Simulation summary

scheelite-type ZrGeO4, under biaxial strain of -1.6% in the (100) plane; r2SCAN; energy relative to the unstrained cell: 6.688 meV/atom; mean in-plane stress, positive in tension: -6.532 GPa
Pt2AuAg3 (P4/mmm, no. 123), at p = 3 GPa; r2SCAN; volume: 16.2 Å³/atom
CsLi2BiBr6 (R-3, no. 148), under biaxial strain of +1% in the (10-10) plane; PBEsol; lowest optical phonon at the zone centre (negative if imaginary): 29.94 cm⁻¹; mean electronic relative permittivity: 3.300; long-wavelength refractive index (mean over directions): 1.817
GaSb6P2As5 (R3m); r2SCAN (remark: without LO-TO splitting); top optical phonon: 308 cm-1
Zn5Ge (C2/m); PBEsol; mean distance from the Zn site to its first shell of neighbours: 2.828 Å
I2Br (C2, no. 5), [010] axis strained uniaxially by +3%; r2SCAN+D3(BJ) (remark: without LO-TO splitting); top optical phonon: 167 cm-1
WZnAl2 (I-4m2, no. 119), under biaxial strain of +2% in the (001) plane; r2SCAN; density of states within about 0.2 eV of the Fermi level: 0.126 states/eV per atom; energy relative to the unstrained cell: 12.89 meV/atom; mean in-plane stress, positive in tension: 6.827 GPa
Si3Se4 (Pbam), -1.6% uniaxial strain along [010]; PBEsol; volume: 20.2 Å³/atom